Calculated properties

Crystal, Case, Theory, Remark, Result
the gas-phase protolysis SiH2Cl2 + HI → SiHCl2I + H2, -, ωB97M-V//ωB97X-D3(BJ), this method missed its lab check on activation energies, "activation enthalpy at 298 K (from separated reactants, singlet path) 161.5 kJ/mol"
formation of SiH2(CH2CH3)(N(CH3)2) and ZnH(C2H5) from SiH3N(CH3)2 and Zn(C2H5)2 by gas-phase ligand exchange, -, r2SCAN-D4//ωB97X-D3(BJ), not checked against measurements, "activation enthalpy at 298 K (from separated reactants, singlet path) 74.1 kJ/mol"
the gas-phase reaction Zr(MeCp)2Me(OMe) + H2O → Zr(MeCp)Me(OH)(OMe) + MeCpH, -, CCSD(T)//PBE0-D3(BJ), not checked against measurements; the barrier from the reactants' complex may be much higher, "activation enthalpy at 298 K (one step, from separated reactants) 95.2 kJ/mol"
gas-phase protolysis Ir(MeCp)(chd) + HCl → Ir(chd)Cl + MeCpH, "MeCpH: 1-methylcyclopentadiene, chd: 1,3-cyclohexadiene", ωB97M-V//ωB97X-D3(BJ), this method missed its lab check on activation energies, "activation enthalpy at 298 K (from separated reactants, singlet path) 117.5 kJ/mol"
the gas-phase reaction Si(NHMe)(OMe)3 → SiH(OMe)3 + HN=CH2, -, CCSD(T)//PBE0-D3(BJ), not checked against measurements, activation enthalpy at 298 K (one step) 331.7 kJ/mol
gas-phase reaction Sn(NEtMe)4 → Sn(NHMe)(NEtMe)3 + C2H4, -, r2SCAN-D4//PBE0-D3(BJ), not checked against measurements, activation enthalpy at 298 K (one step) 244.5 kJ/mol
gas-phase reaction SiI3OCH(CH2N(CH3)2)(CH3) → CH3N(CH3)CH2CHCH2 + SiI3OH, -, r2SCAN-D4//PBE0-D3(BJ), the same calculation in ωB97M-V missed its lab check on main-group barriers, activation enthalpy at 298 K (one step) 194.8 kJ/mol
gas-phase reaction Ti(NEtMe)(OMe)3 → TiH(OMe)3 + MeN=CHMe, -, CCSD(T)//PBE0-D3(BJ), not checked against measurements, activation enthalpy at 298 K (one step) 175.0 kJ/mol
the gas-phase reaction Sn(tBu)Cl3 → SnHCl3 + Me2C=CH2, -, r2SCAN-D4//PBE0-D3(BJ), not checked against measurements, activation enthalpy at 298 K (one step) 300.5 kJ/mol
the gas-phase reaction ZnMe(OiPr) → ZnHMe + Me2CO, -, CCSD(T)//PBE0-D3(BJ), not checked against measurements, activation enthalpy at 298 K (one step) 134.4 kJ/mol
the gas-phase reaction VBr4 + NH3 → VBr3(NH2) + HBr, -, ωB97M-V, not checked against measurements; the barrier from the reactants' complex may be much higher, "activation enthalpy at 298 K (one step, from separated reactants) 69.6 kJ/mol; Gibbs energy of activation at 298 K and 1 bar (one step, from separated reactants) 111 kJ/mol; Gibbs energy of activation at 500 K and 1 bar (one step, from separated reactants) 140 kJ/mol; Gibbs energy of activation at 700 K and 1 bar (one step, from separated reactants) 169 kJ/mol; activation entropy at 298 K and 1 bar (one step, from separated reactants) -137 J/(mol K)"
the gas-phase reaction SiI2(CH3)2 → SiI2CH2 + CH4, -, r2SCAN-D4//PBE0-D3(BJ), the same calculation in ωB97M-V missed its lab check on main-group barriers, activation enthalpy at 298 K (one step) 364.2 kJ/mol